At the r2SCAN with spin–orbit coupling + Boltzmann transport with a constant mean free path level, Ni4Ta5P4 in I4/m (cell and coordinates from the r²SCAN meta-GGA) (remark: not checked against measurements) shows a [ρ(B) − ρ(0)]/ρ(0) (orbital, B ⊥ J, mean of three axes, Bλ = 100 T nm) of 1.8 %, a [ρ(B) − ρ(0)]/ρ(0) (orbital, B ⊥ J, mean of three axes, Bλ = 1000 T nm) of 56 %, an orbital contribution to the longitudinal magnetoresistance at Bλ = 100 T nm, averaged over x, y and z of 0.83 % and an orbital contribution to the longitudinal magnetoresistance at Bλ = 1000 T nm, averaged over x, y and z of 20 %.
At the HSE06 + Boltzmann transport with a constant mean free path level, CoLuC2 in Amm2 (r2SCAN-optimized geometry with lattice parameters a < b < c) (remark: not checked against measurements) shows a [ρ(B) − ρ(0)]/ρ(0) (orbital, B ⊥ J, mean of three axes, Bλ = 100 T nm) of 1.3 %, a [ρ(B) − ρ(0)]/ρ(0) (orbital, B ⊥ J, mean of three axes, Bλ = 1000 T nm) of 40 %, an orbital contribution to the longitudinal magnetoresistance at Bλ = 100 T nm, averaged over x, y and z of 0.50 % and an orbital contribution to the longitudinal magnetoresistance at Bλ = 1000 T nm, averaged over x, y and z of 11 %.
At the PBEsol + Boltzmann transport with a constant mean free path level, Sn5Rh3Y2 in Cmc21 (r²SCAN geometry, a < c < b setting) (remark: not checked against measurements) shows a [ρ(B) − ρ(0)]/ρ(0) (orbital, B ⊥ J, mean of three axes, Bλ = 100 T nm) of 3.8 %, a [ρ(B) − ρ(0)]/ρ(0) (orbital, B ⊥ J, mean of three axes, Bλ = 1000 T nm) of 85 %, an orbital contribution to the longitudinal magnetoresistance at Bλ = 100 T nm, averaged over x, y and z of 1.5 % and an orbital contribution to the longitudinal magnetoresistance at Bλ = 1000 T nm, averaged over x, y and z of 25 %.
At the HSE06 + Boltzmann transport with a constant mean free path level, Co2ZrSi2 in I4/mmm (cell and coordinates from the r²SCAN meta-GGA) (remark: not checked against measurements) shows a [ρ(B) − ρ(0)]/ρ(0) (orbital, B ⊥ J, mean of three axes, Bλ = 100 T nm) of 0.78 %, a [ρ(B) − ρ(0)]/ρ(0) (orbital, B ⊥ J, mean of three axes, Bλ = 1000 T nm) of 30 %, an orbital contribution to the longitudinal magnetoresistance at Bλ = 100 T nm, averaged over x, y and z of 0.32 % and an orbital contribution to the longitudinal magnetoresistance at Bλ = 1000 T nm, averaged over x, y and z of 11 %.
According to HSE06 + Boltzmann transport with a constant mean free path, ZrCuSi2 in P4/nmm (r2SCAN structure) (remark: not checked against measurements) has a [ρ(B) − ρ(0)]/ρ(0) (orbital, B ⊥ J, mean of three axes, Bλ = 100 T nm) of 2.1 %, a [ρ(B) − ρ(0)]/ρ(0) (orbital, B ⊥ J, mean of three axes, Bλ = 1000 T nm) of 49 %, an orbital contribution to the longitudinal magnetoresistance at Bλ = 100 T nm, averaged over x, y and z of 1.1 % and an orbital contribution to the longitudinal magnetoresistance at Bλ = 1000 T nm, averaged over x, y and z of 17 %.
At the PBEsol + Boltzmann transport with a constant mean free path level, BaNi2Al9 in P6/mmm (r2SCAN structure) (remark: not checked against measurements) shows a [ρ(B) − ρ(0)]/ρ(0) (orbital, B ⊥ J, mean of three axes, Bλ = 100 T nm) of 2.8 %, a [ρ(B) − ρ(0)]/ρ(0) (orbital, B ⊥ J, mean of three axes, Bλ = 1000 T nm) of 57 %, an orbital contribution to the longitudinal magnetoresistance at Bλ = 100 T nm, averaged over x, y and z of 1.3 % and an orbital contribution to the longitudinal magnetoresistance at Bλ = 1000 T nm, averaged over x, y and z of 21 %.
At the LAK + Boltzmann transport with a constant mean free path level, In4Pd2Y5 in Pbam (geometry optimized at the r²SCAN level, axis convention c < a < b) (remark: not checked against measurements) shows a [ρ(B) − ρ(0)]/ρ(0) (orbital, B ⊥ J, mean of three axes, Bλ = 100 T nm) of 3.4 %, a [ρ(B) − ρ(0)]/ρ(0) (orbital, B ⊥ J, mean of three axes, Bλ = 1000 T nm) of 73 %, an orbital contribution to the longitudinal magnetoresistance at Bλ = 100 T nm, averaged over x, y and z of 1.4 % and an orbital contribution to the longitudinal magnetoresistance at Bλ = 1000 T nm, averaged over x, y and z of 19 %.
According to PBEsol + Boltzmann transport with a constant mean free path, lanthanum nickel dicarbide in Amm2 (r2SCAN-optimized geometry with lattice parameters a < b < c) (remark: not checked against measurements) has a [ρ(B) − ρ(0)]/ρ(0) (orbital, B ⊥ J, mean of three axes, Bλ = 100 T nm) of 0.42 %, a [ρ(B) − ρ(0)]/ρ(0) (orbital, B ⊥ J, mean of three axes, Bλ = 1000 T nm) of 23 %, an orbital contribution to the longitudinal magnetoresistance at Bλ = 100 T nm, averaged over x, y and z of 0.27 % and an orbital contribution to the longitudinal magnetoresistance at Bλ = 1000 T nm, averaged over x, y and z of 14 %.
According to LAK + Boltzmann transport with a constant mean free path, Ni3Sb in Pmmn (r²SCAN geometry, a < c < b setting) (remark: not checked against measurements) has a [ρ(B) − ρ(0)]/ρ(0) (orbital, B ⊥ J, mean of three axes, Bλ = 100 T nm) of 1.4 %, a [ρ(B) − ρ(0)]/ρ(0) (orbital, B ⊥ J, mean of three axes, Bλ = 1000 T nm) of 33 %, an orbital contribution to the longitudinal magnetoresistance at Bλ = 100 T nm, averaged over x, y and z of 0.94 % and an orbital contribution to the longitudinal magnetoresistance at Bλ = 1000 T nm, averaged over x, y and z of 18 %.
According to r2SCAN with spin–orbit coupling + Boltzmann transport with a constant mean free path, Au3Hf in Pmmn (r²SCAN geometry, a < c < b setting) (remark: not checked against measurements) has a [ρ(B) − ρ(0)]/ρ(0) (orbital, B ⊥ J, mean of three axes, Bλ = 100 T nm) of 1.9 %, a [ρ(B) − ρ(0)]/ρ(0) (orbital, B ⊥ J, mean of three axes, Bλ = 1000 T nm) of 41 %, an orbital contribution to the longitudinal magnetoresistance at Bλ = 100 T nm, averaged over x, y and z of 0.73 % and an orbital contribution to the longitudinal magnetoresistance at Bλ = 1000 T nm, averaged over x, y and z of 12 %.
At the r2SCAN with spin–orbit coupling + Boltzmann transport with a constant mean free path level, BaSb2 in P21/m (after r2SCAN structural relaxation, unit cell with b < a < c) (remark: not checked against measurements; without dispersion, so weakly bound layers or chains may lie too far apart; its Fermi surface is small, so slight doping could change this greatly) shows a [ρ(B) − ρ(0)]/ρ(0) (orbital, B ⊥ J, mean of three axes, Bλ = 100 T nm) of 4.7 %, a [ρ(B) − ρ(0)]/ρ(0) (orbital, B ⊥ J, mean of three axes, Bλ = 1000 T nm) of 180 %, an orbital contribution to the longitudinal magnetoresistance at Bλ = 100 T nm, averaged over x, y and z of 1.4 % and an orbital contribution to the longitudinal magnetoresistance at Bλ = 1000 T nm, averaged over x, y and z of 16 %.
At the r2SCAN + Boltzmann transport with a constant mean free path level, Cd3Sc in P63/mmc (cell and coordinates from the r²SCAN meta-GGA) (remark: not checked against measurements) shows a [ρ(B) − ρ(0)]/ρ(0) (orbital, B ⊥ J, mean of three axes, Bλ = 100 T nm) of 1.7 %, a [ρ(B) − ρ(0)]/ρ(0) (orbital, B ⊥ J, mean of three axes, Bλ = 1000 T nm) of 57 %, an orbital contribution to the longitudinal magnetoresistance at Bλ = 100 T nm, averaged over x, y and z of 0.57 % and an orbital contribution to the longitudinal magnetoresistance at Bλ = 1000 T nm, averaged over x, y and z of 14 %.
At the LAK + Boltzmann transport with a constant mean free path level, SnCa in Cmcm (geometry optimized at the r²SCAN level, axis convention c < a < b) (remark: not checked against measurements) shows a [ρ(B) − ρ(0)]/ρ(0) (orbital, B ⊥ J, mean of three axes, Bλ = 100 T nm) of 0.66 %, a [ρ(B) − ρ(0)]/ρ(0) (orbital, B ⊥ J, mean of three axes, Bλ = 1000 T nm) of 26 %, an orbital contribution to the longitudinal magnetoresistance at Bλ = 100 T nm, averaged over x, y and z of 0.17 % and an orbital contribution to the longitudinal magnetoresistance at Bλ = 1000 T nm, averaged over x, y and z of 4.8 %.
At the HSE06 + Boltzmann transport with a constant mean free path level, Co3HfB2 in P6/mmm (cell and coordinates from the r²SCAN meta-GGA) (remark: not checked against measurements; the lattice has imaginary phonons at 295 K in one or more functionals) shows a [ρ(B) − ρ(0)]/ρ(0) (orbital, B ⊥ J, mean of three axes, Bλ = 100 T nm) of 2.2 %, a [ρ(B) − ρ(0)]/ρ(0) (orbital, B ⊥ J, mean of three axes, Bλ = 1000 T nm) of 42 %, an orbital contribution to the longitudinal magnetoresistance at Bλ = 100 T nm, averaged over x, y and z of 1.3 % and an orbital contribution to the longitudinal magnetoresistance at Bλ = 1000 T nm, averaged over x, y and z of 21 %.
According to LAK + Boltzmann transport with a constant mean free path, Tl5Ca3 in Cmcm (after r2SCAN structural relaxation, unit cell with b < a < c) (remark: not checked against measurements) has a [ρ(B) − ρ(0)]/ρ(0) (orbital, B ⊥ J, mean of three axes, Bλ = 100 T nm) of 4.1 %, a [ρ(B) − ρ(0)]/ρ(0) (orbital, B ⊥ J, mean of three axes, Bλ = 1000 T nm) of 74 %, an orbital contribution to the longitudinal magnetoresistance at Bλ = 100 T nm, averaged over x, y and z of 1.9 % and an orbital contribution to the longitudinal magnetoresistance at Bλ = 1000 T nm, averaged over x, y and z of 25 %.
At the PBEsol + Boltzmann transport with a constant mean free path level, kotulskite (palladium monotelluride) (cell and coordinates from the r²SCAN meta-GGA) (remark: not checked against measurements) shows a [ρ(B) − ρ(0)]/ρ(0) (orbital, B ⊥ J, mean of three axes, Bλ = 100 T nm) of 2.5 %, a [ρ(B) − ρ(0)]/ρ(0) (orbital, B ⊥ J, mean of three axes, Bλ = 1000 T nm) of 47 %, an orbital contribution to the longitudinal magnetoresistance at Bλ = 100 T nm, averaged over x, y and z of 1.4 % and an orbital contribution to the longitudinal magnetoresistance at Bλ = 1000 T nm, averaged over x, y and z of 22 %.
According to LAK + Boltzmann transport with a constant mean free path, In5RhLa in P4/mmm (cell and coordinates from the r²SCAN meta-GGA) (remark: not checked against measurements) has a [ρ(B) − ρ(0)]/ρ(0) (orbital, B ⊥ J, mean of three axes, Bλ = 100 T nm) of 1.9 %, a [ρ(B) − ρ(0)]/ρ(0) (orbital, B ⊥ J, mean of three axes, Bλ = 1000 T nm) of 39 %, an orbital contribution to the longitudinal magnetoresistance at Bλ = 100 T nm, averaged over x, y and z of 0.68 % and an orbital contribution to the longitudinal magnetoresistance at Bλ = 1000 T nm, averaged over x, y and z of 10 %.
At the r2SCAN + Boltzmann transport with a constant mean free path level, Pt3Ga in P4/mbm (r2SCAN structure) (remark: not checked against measurements) shows a [ρ(B) − ρ(0)]/ρ(0) (orbital, B ⊥ J, mean of three axes, Bλ = 100 T nm) of 2.1 %, a [ρ(B) − ρ(0)]/ρ(0) (orbital, B ⊥ J, mean of three axes, Bλ = 1000 T nm) of 52 %, an orbital contribution to the longitudinal magnetoresistance at Bλ = 100 T nm, averaged over x, y and z of 1.1 % and an orbital contribution to the longitudinal magnetoresistance at Bλ = 1000 T nm, averaged over x, y and z of 21 %.
According to HSE06 + Boltzmann transport with a constant mean free path, 211 MAX phase AlNb2C (cell and coordinates from the r²SCAN meta-GGA) (remark: not checked against measurements) has a [ρ(B) − ρ(0)]/ρ(0) (orbital, B ⊥ J, mean of three axes, Bλ = 100 T nm) of 0.68 %, a [ρ(B) − ρ(0)]/ρ(0) (orbital, B ⊥ J, mean of three axes, Bλ = 1000 T nm) of 27 %, an orbital contribution to the longitudinal magnetoresistance at Bλ = 100 T nm, averaged over x, y and z of 0.38 % and an orbital contribution to the longitudinal magnetoresistance at Bλ = 1000 T nm, averaged over x, y and z of 11 %.
At the HSE06 + Boltzmann transport with a constant mean free path level, GaCu2Sr in R-3m (cell and coordinates from the r²SCAN meta-GGA) (remark: not checked against measurements) shows a [ρ(B) − ρ(0)]/ρ(0) (orbital, B ⊥ J, mean of three axes, Bλ = 100 T nm) of 1.5 %, a [ρ(B) − ρ(0)]/ρ(0) (orbital, B ⊥ J, mean of three axes, Bλ = 1000 T nm) of 36 %, an orbital contribution to the longitudinal magnetoresistance at Bλ = 100 T nm, averaged over x, y and z of 1.0 % and an orbital contribution to the longitudinal magnetoresistance at Bλ = 1000 T nm, averaged over x, y and z of 18 %.
According to r2SCAN + Boltzmann transport with a constant mean free path, HfI3 in P63/mcm (r2SCAN structure) (remark: not checked against measurements; without dispersion, so weakly bound layers or chains may lie too far apart) has a [ρ(B) − ρ(0)]/ρ(0) (orbital, B ⊥ J, mean of three axes, Bλ = 100 T nm) of 0.66 %, a [ρ(B) − ρ(0)]/ρ(0) (orbital, B ⊥ J, mean of three axes, Bλ = 1000 T nm) of 36 %, an orbital contribution to the longitudinal magnetoresistance at Bλ = 100 T nm, averaged over x, y and z of 0.081 % and an orbital contribution to the longitudinal magnetoresistance at Bλ = 1000 T nm, averaged over x, y and z of 2.8 %.
At the PBEsol + Boltzmann transport with a constant mean free path level, CuBe2 in Fd-3m (r2SCAN structure) (remark: not checked against measurements) shows a [ρ(B) − ρ(0)]/ρ(0) (orbital, B ⊥ J, mean of three axes, Bλ = 100 T nm) of 1.3 %, a [ρ(B) − ρ(0)]/ρ(0) (orbital, B ⊥ J, mean of three axes, Bλ = 1000 T nm) of 37 %, an orbital contribution to the longitudinal magnetoresistance at Bλ = 100 T nm, averaged over x, y and z of 0.61 % and an orbital contribution to the longitudinal magnetoresistance at Bλ = 1000 T nm, averaged over x, y and z of 10 %.
According to r2SCAN + Boltzmann transport with a constant mean free path, LiRhGa2 in Fm-3m (r2SCAN structure) (remark: not checked against measurements) has a [ρ(B) − ρ(0)]/ρ(0) (orbital, B ⊥ J, mean of three axes, Bλ = 100 T nm) of 0.44 %, a [ρ(B) − ρ(0)]/ρ(0) (orbital, B ⊥ J, mean of three axes, Bλ = 1000 T nm) of 15 %, an orbital contribution to the longitudinal magnetoresistance at Bλ = 100 T nm, averaged over x, y and z of 0.27 % and an orbital contribution to the longitudinal magnetoresistance at Bλ = 1000 T nm, averaged over x, y and z of 10 %.
According to PBEsol + Boltzmann transport with a constant mean free path, Lu3Os in Pnma (r2SCAN structure, axes c < a < b) (remark: not checked against measurements) has a [ρ(B) − ρ(0)]/ρ(0) (orbital, B ⊥ J, mean of three axes, Bλ = 100 T nm) of 3.3 %, a [ρ(B) − ρ(0)]/ρ(0) (orbital, B ⊥ J, mean of three axes, Bλ = 1000 T nm) of 86 %, an orbital contribution to the longitudinal magnetoresistance at Bλ = 100 T nm, averaged over x, y and z of 1.9 % and an orbital contribution to the longitudinal magnetoresistance at Bλ = 1000 T nm, averaged over x, y and z of 43 %.